First-principles data

Formula & Space group & System & Functional & Remark & Result & experiment \\
\hline
HfTaC2 & R-3m & (11-20) surface, 4.8 Å film & GGA-PBE & doubtful: it includes the strain energy of another functional's geometry & surface energy 3.69 J/m2 & - \\
cubic Cd₃ZnSe₄ & P-43m & point defect In_Zn, 1 in 4 & PET-OMAD-S+D3(BJ) (machine-learned potential) & - & substitution energy 0.49 eV & - \\
Ge5Si3 & Cm & neutral Ge-on-Si antisite (site 1 of 6), 32-atom cell, Ge-rich & BLYP & doubtful: it includes the strain energy of another functional's geometry & defect formation energy 0.24 eV & - \\
rhombohedral In₆PAs₄Sb & R3 & - & GGA-PBE & - & calculated gap between filled and empty levels 0.000 eV & - \\
InGa3Sb4 & P-43m & - & MACE-MPA-0 (machine-learned potential) & - & shear modulus (Hill average) 23.05 GPa; Young's modulus (Hill average) 59.47 GPa; highest zone-centre vibration of the computed cell 195.7 cm⁻¹; energy of mixing from InSb and GaSb in the F-43m structure 7.07 meV/atom; Poisson's ratio (Hill average) 0.290; Vickers hardness (empirical estimate) 3.480 GPa & - \\
Ta₂O₅ & - & film, in (010) orientation,, about 13 Å thick & DFT-LDA & - & calculated band gap 0.93 eV & - \\
trigonal WMo₃N₄ & P-3m1 & point defect Bi_W, 1 in 4 & PET-OMat-S (machine-learned potential) & - & substitution energy 5.50 eV & - \\
tetragonal Sr₂HfTiO₆(100) slab & I4/m & 5.6 Å film & GGA-PBEsol & - & mean distance to the nearest neighbour 2.005 Å; distance between the film's outermost nuclei 4.742 Å; shortest distance between two atoms 1.764 Å & - \\
rhombohedral CsLaNF & R3m & - & PBE+D3(BJ) & - & calculated band gap 1.52 eV & - \\
cubic V₃Al & Pm-3n & point defect Pb_Al, 1 in 8 & TPSS & - & largest spin moment on one atom 0.015 μB & - \\
wurtzite InAs & P63mc & (11-20) surface, 8.5 Å film & DFT-LDA & - & ionization energy 5.28 eV & InAs (F-43m): ionisation energy = 5.42 eV \\
orthorhombic WMoO₆ & Amm2 & nanosheet, 3 layers & GGA-PBE & - & calculated band gap 0.00 eV & - \\
Hf2CN & R-3m & - & DFT-LDA & - & density of states within about 0.2 eV of the Fermi level 0.219 states/eV per atom; mean Fermi velocity 9.244 10⁵ m/s & - \\
rhombohedral InGaSe₃ & R3m & nanosheet, 2 layers & r2SCAN+rVV10 & - & cleavage energy 0.37 J/m2 & - \\
orthorhombic Cu₂NiSn(001) slab & Cmcm & 8.7 Å film & GGA-PBE & doubtful & density of states within about 0.2 eV of the Fermi level 0.459 states/eV per atom & - \\
cubic Cu₃Pt & Pm-3m & point defect Mn_Cu, 1 in 24 & GGA-PBEsol & - & lattice constant a 3.675 Å; mean distance from the doped site to its 12 nearest neighbours 2.610 Å; change in volume per atom 0.533 % & - \\
cubic CdO(001) slab & Fm-3m & 16.7 Å film & GGA-PBEsol & doubtful: it includes the strain energy of another functional's geometry & surface energy 0.76 J/m2 & CdO (Fm-3m): mean surface energy = 0.5 J/m² (rough surface enthalpy from heat of dissolution of powder, heat of solution calorimetry) \\
wurtzite ZnO & - & point defect N_O, 12.5% N & PBEsol+U & - & largest spin moment on one atom 0.376 μB & - \\
calcite-type MgCO₃ & - & neutral point defect V_Mg, 40-atom cell & PBE+D3(BJ) & - & calculated widest gap near the Fermi level 5.081 eV; calculated gap between filled and empty levels 0.000 eV & - \\
rhombohedral CSi₃ & R3m & point defect As_Si (next to 3 C), 1 in 21 & GGA-PBE & - & substitution energy 1.03 eV & - \\
GaSb-I(110) slab & - & 11.0 Å film & r2SCAN+D4 & - & ionization energy 4.68 eV & ionisation energy = 4.76 eV (single crystal, (110) face, photoelectric threshold) \\
PdCoIr2Si8 & Cmmm & - & DFT-LDA & - & energy of formation -0.52 eV/atom & - \\
Co & - & film, in (0001) orientation,, about 14 Å thick, with Ir for the outermost Co & GGA-PBE & - & mean distance to the nearest neighbour 2.477 Å; height between the outermost atoms 12.38 Å; distance from a replaced site to the nearest atom of the rest of the film 2.604 Å & - \\
tetragonal Y₂ScInN₄(100) slab & I-4m2 & 4.8 Å film & PBE0+D3(BJ) & - & calculated smallest direct gap 2.621 eV & - \\
Sb2Se3 & Pnma & - & PBE+D3(BJ) & doubtful: the k-points may have missed a band edge, or a crossing of bands & mean electron mass 0.51 m_e & electron mass = 2.2 m_e \\
BiSb₃Se₃Te₃ & - & neutral point defect V_Se (next to 2 Bi and 4 Sb) in a sheet, 20-atom cell & GGA-PBE & doubtful & ionization energy 4.47 eV & - \\
SnGeSi & Cm & (010) surface, 8.4 Å film, hydrogen-capped & HSE & - & calculated band gap 1.77 eV & - \\
rhombohedral Ag₂Mg₂CO & R3m & point defect N_C, under -0.8% of biaxial strain in the (0001) plane (on the ordered crystal's own axes), 1 in 4 & GGA-PBE & - & density of states within about 0.4 eV of the Fermi level 0.270 states/eV per atom & - \\
cubic YbTe(001) slab & Fm-3m & 6.2 Å film & r²SCAN & - & surface energy 0.40 J/m2 & - \\
fluorite-type LuH₂ & - & neutral point defect V_H, 24-atom cell & r²SCAN & - & density of states within about 0.4 eV of the Fermi level 0.220 states/eV per atom & - \\
orthorhombic HfPtGe₂(100) slab & Pmn2₁ & 7.7 Å film & GGA-PBE & - & surface energy 1.32 J/m2 & - \\
rhombohedral MgZnO₂(11-20) slab & R-3m & 7.5 Å film & GGA-PBE & - & ionization energy 4.71 eV & - \\